Computed values

| formula | space group | theory | remark | ΔE_mix vs. P-6m2 FePtNi6 and P-6m2 FePtMn6 [meV per atom] |
|---|---|---|---|---|
| FePtMn2Ni4 | Amm2 | DFT-PBEsol | doubtful: the cell and its end members may not have kept one structure | 17.94 |
| Ni3Mn3PtFe | Pm | DFT-PBEsol | doubtful: the cell and its end members may not have kept one structure | 109.4 |